Simulation summary

Within GGA-PBEsol, MnNi6Zn [P4/mmm, no. 123] is found to have an average transport spin polarization P (phonon scattering only) of 55 %, a maximum spin polarization of the phonon-limited current over all directions of 57 %, a magnitude of the mean spin polarization P of the phonon-limited conductivity of 55 % and a phonon-limited resistivity along the most conductive direction at 300 K of 6.50 μΩ-cm.